Simulation summary

* Ba2In5Ga3 (space group P-4m2): WC (remark: doubtful: it includes the strain energy of another functional's geometry) formation energy -0.45 eV per atom